Computed values

* RbZn$_2$(BO$_3$)Cl$_2$ [R32], positive charge carriers (holes): r2SCAN+SOC highest power factor over relaxation time (300 K) 13 ×10¹⁰ W/(m K² s), highest power factor over relaxation time (600 K) 21 ×10¹⁰ W/(m K² s), highest power factor over relaxation time (900 K) 22 ×10¹⁰ W/(m K² s)
* Ba4SrAu2O8 [I4/mmm], holes: r2SCAN+SOC highest power factor over relaxation time (300 K) 9.5 ×10¹⁰ W/(m K² s), highest power factor over relaxation time (600 K) 22 ×10¹⁰ W/(m K² s), highest power factor over relaxation time (900 K) 27 ×10¹⁰ W/(m K² s)